Relaxed structures from a DFT study of these cases:
- an N vacancy with added 2 H near the interface of Si3N4 on the polar faces of Al0.25Ga0.75N
- an N vacancy near the interface of Si3N4 on the polar faces of Al0.25Ga0.75N

They can include metastable forms and reference structures, such as a clean host or a free molecule. Learned potentials proposed many of the starting structures, and made any amorphous part.

A periodic cell (Al20Ga55H23N145Si50, charge +5), relaxed in HSE06:
293
Lattice="11.4786 0 0 -0.4415 11.4701 0 -0.3003 -0.2072 23.7841" pbc="T T T"
H 7.263 10.258 0.055
N 10.197 1.201 0.463
N 0.036 6.627 0.543
N 9.175 4.399 0.671
N 6.084 5.028 0.748
N 6.991 1.985 0.798
N 3.827 2.715 0.819
N 0.749 3.517 0.825
N 2.122 8.899 0.816
N 10.561 9.674 0.829
N 4.299 11.081 0.764
N 1.634 0.418 0.965
N 3.097 5.8 0.972
N 8.304 7.381 0.999
N 5.254 8.051 0.95
N 7.459 10.412 1.038
Ga 8.75 2.485 1.195
Al 0.402 1.681 1.329
Ga 1.796 7.053 1.324
Ga 10.163 7.851 1.3
Al 9.251 10.981 1.263
Ga 6.516 0.286 1.375
Ga 3.363 0.9 1.405
Ga 5.674 3.189 1.351
Ga 2.57 4.083 1.425
Ga 10.954 4.859 1.354
Ga 7.823 5.542 1.392
Al 4.763 6.26 1.413
Al 0.846 10.191 1.385
Ga 3.885 9.344 1.463
Ga 6.972 8.646 1.58
N 8.789 2.501 3.234
N 9.24 10.958 3.204
N 6.512 0.218 3.348
N 0.36 1.756 3.262
N 5.651 3.316 3.331
N 10.967 4.83 3.284
N 4.822 6.319 3.35
N 0.864 10.078 3.311
N 3.494 0.954 3.369
N 2.571 4.048 3.39
N 7.821 5.516 3.365
N 1.75 7.12 3.353
N 10.118 7.843 3.368
N 3.88 9.332 3.402
N 6.953 8.614 3.592
Ga 8.341 7.28 3.786
Ga 1.694 0.456 3.874
Ga 10.11 1.263 3.916
Ga 6.989 2.028 3.882
Ga 0.814 3.507 3.936
Ga 9.224 4.248 3.896
Al 6.057 5.034 3.926
Al 3.04 5.813 3.87
Ga 0.029 6.551 3.911
Ga 10.563 9.711 3.862
Ga 7.483 10.548 3.888
Ga 3.897 2.75 3.953
Al 5.122 8.052 3.954
Al 2.131 8.861 3.973
Ga 4.336 11.152 4.008
N 6.067 5.027 5.821
N 3 5.844 5.828
N 1.692 0.458 5.875
N 10.104 1.217 5.885
N 6.986 1.964 5.884
N 3.882 2.746 5.91
N 0.775 3.542 5.906
N 9.273 4.269 5.863
N -0.006 6.531 5.922
N 5.154 8.121 5.871
Ga 6.935 8.696 5.885
N 2.157 8.857 5.891
N 10.54 9.677 5.872
N 7.437 10.498 5.894
N 4.372 11.13 5.974
N 8.331 7.353 6.091
Ga 10.188 7.868 6.052
Ga 7.829 5.377 6.393
Al 6.531 0.234 6.511
Ga 3.447 0.967 6.534
Ga 0.395 1.739 6.534
Ga 8.763 2.469 6.489
Ga 5.641 3.232 6.502
Ga 2.566 4.049 6.491
Al 10.988 4.773 6.507
Ga 4.758 6.305 6.495
Al 1.751 7.1 6.468
Al 3.877 9.389 6.508
Ga 0.852 10.164 6.536
Ga 9.218 10.934 6.54
Ga 8.283 7.353 8.11
N 6.54 0.229 8.429
N 8.758 2.522 8.443
N 10.987 4.808 8.413
N 7.813 5.532 8.364
N 1.732 7.114 8.369
N 3.911 9.349 8.405
N 3.427 1.01 8.507
N 0.418 1.713 8.516
N 5.625 3.301 8.47
N 2.606 4.021 8.464
N 4.824 6.336 8.467
N 0.83 10.199 8.52
N 9.214 10.933 8.497
N 10.008 7.897 8.818
N 6.982 8.6 8.761
Ga 9.2 4.324 9.006
Al 6.093 5.043 9.016
Ga 0.029 6.564 9.021
Al 5.134 8.095 9.043
Al 1.727 0.479 9.149
Ga 10.098 1.273 9.1
Ga 6.976 2.033 9.066
Al 3.89 2.77 9.079
Ga 0.852 3.517 9.122
Ga 3.023 5.807 9.077
Ga 2.141 8.879 9.109
Ga 7.446 10.512 9.104
Ga 4.304 11.157 9.059
Ga 10.573 9.797 9.245
H 7.207 8.32 9.717
H 9.706 7.646 9.763
N 9.189 4.352 10.94
N 6.101 5.023 10.919
N 5.176 8.128 10.946
N 10.074 1.31 11.042
N 7.041 2.033 11.044
N 3.888 2.788 10.981
N 2.986 5.848 11.025
N 0.021 6.659 10.96
N 4.274 11.071 11.003
N 1.703 0.496 11.071
N 0.81 3.526 11.118
N 2.153 8.828 11.08
N 7.458 10.468 11.075
N 10.583 9.846 11.257
Ga 6.443 0.272 11.608
Al 0.36 1.735 11.649
Al 8.806 2.573 11.576
Ga 5.619 3.208 11.65
Ga 10.978 4.88 11.562
Ga 4.769 6.288 11.592
Al 3.864 9.315 11.638
Ga 3.478 1.007 11.706
Ga 7.738 5.283 11.745
Al 1.741 7.067 11.697
Ga 2.595 4.066 11.802
Ga 6.657 8.957 11.807
Ga 10.608 8.086 11.856
Ga 1.037 10.231 11.924
Ga 9.145 11.1 11.87
H 0.23 1.478 13.213
H 3.702 1.121 13.279
N 6.126 0.013 13.426
N 8.95 2.969 13.372
N 6.979 8.207 13.425
N 10.833 5.193 13.474
N 8.14 5.781 13.476
N 5.04 6.065 13.455
N 1.375 7.194 13.54
N 10.018 7.801 13.545
N 4.066 8.681 13.561
N 5.565 3.126 13.715
N 2.936 4.293 13.66
N 9.047 0.014 13.828
N 1.598 9.861 13.813
H 0.011 4.508 13.908
H 6.532 3.369 13.951
Si 9.212 4.562 13.969
Si 8.415 7.421 14.033
H 4.279 9.594 13.995
Si 5.46 7.564 14.088
Si 4.536 4.625 14.24
Si -0.178 6.797 14.197
H 0.46 2.628 14.344
Si 2.386 8.366 14.347
H 9.352 11.014 14.411
Si 5.6 1.34 14.483
Si 6.977 11.222 14.526
Si 8.851 1.76 14.59
N 0.551 3.399 15.011
N 7.269 1.412 15.143
Si 2.174 3.905 15.146
Si 0.902 10.622 15.123
N 1.526 0.82 15.373
N 10.675 10.655 15.522
N 9.209 4.317 15.618
N 3.388 2.745 15.691
N 8.463 7.851 15.711
N 4.661 0.465 15.762
N 10.11 1.846 15.766
N 5.694 7.654 15.764
N 6.592 10.173 15.778
N 4.704 4.838 15.95
N -0.388 6.774 15.9
N 2.811 8.046 16.004
Si 3.024 1.19 16.148
Si 10.631 3.456 16.063
Si -0.093 0.808 16.153
H 9.023 5.082 16.253
N 1.942 5.261 16.254
Si 7.037 8.594 16.32
N 1.28 10.013 16.736
Si 9.801 7.579 16.782
Si 4.371 7.93 16.769
Si 5.27 10.865 16.798
Si 4.538 3.346 16.858
H 6.436 2.075 16.955
Si 3.436 5.397 17.068
Si 0.497 5.736 17.052
Si -0.372 10.194 17.153
N 4.238 9.577 17.373
N 11.076 4.213 17.493
Si 2.504 9.169 17.466
N 5.684 2.354 17.587
H 6.807 6.049 17.71
N 2.583 1.367 17.78
N 10.292 8.914 17.793
N -0.146 0.31 17.856
N 6.838 0.116 18.033
N 9.395 6.424 17.955
N 4.051 6.705 17.956
N 7.08 8.769 18.017
N 3.489 4.007 18.057
H 2.038 0.625 18.192
N 0.596 6.752 18.457
H 8.71 2.154 18.607
Si 7.923 5.989 18.67
Si 7.366 10.364 18.749
Si 2.672 2.732 18.802
Si 10.059 3.888 18.936
Si 5.893 1.275 19.023
N 9.653 2.209 18.976
N 8.357 4.427 19.212
N 2.106 8.849 19.186
Si 10.36 0.683 19.277
Si 10.56 6.516 19.251
N 8.976 10.674 19.355
Si 10.103 9.3 19.502
Si 6.497 8.12 19.584
Si 4.272 6.278 19.687
N 4.981 -0.08 19.816
N 1.307 3.035 19.832
Si 1.604 7.27 19.799
N 3.832 2.281 19.959
N 5.423 4.903 20.035
N 10.933 4.983 19.952
N 2.562 5.863 20.13
N 7.491 6.857 20.117
N 4.888 7.926 20.124
N 6.402 2.476 20.233
N 9.88 7.78 20.185
N 6.645 9.746 20.185
N 2.137 0.32 20.348
Si 7.102 4.047 20.296
N -0.029 9.888 20.444
Si 1.713 10.066 20.427
Si 1.136 4.663 20.474
Si 3.77 0.725 20.647
Si 4.896 3.36 20.609
Si 4.779 9.728 20.659
Si 1.128 1.596 20.9
N 10.989 0.933 20.993
H -0.386 10.701 20.959
Si 8.677 7.373 21.338
N 0.691 7.368 21.406
H 0.147 8.23 21.354
N 3.133 9.884 21.524
Si 7.254 10.08 21.785
N 8.373 0.262 22.026
N 7.341 4.326 22.035
N 0.777 4.831 22.192
N 9.537 6.032 22.232
N 8.176 8.721 22.232
H 7.557 0.835 22.266
N 4.062 0.94 22.327
Si 9.808 1.252 22.346
N 4.497 3.644 22.262
N 5.526 10.135 22.273
N 1.66 2.289 22.394
N 10.101 3.031 22.376
H 5.447 6.157 22.397
Si -0.174 6.236 22.473
Si 8.954 4.401 22.669
Si 5.752 4.758 22.759
Si 4.042 10.827 22.788
Si 3.412 2.412 22.875
Si 0.363 3.344 22.878
H 1.894 8.687 23.579
H 10.21 9.432 23.589
H 5.028 7.92 23.715
H 7.942 7.393 23.771
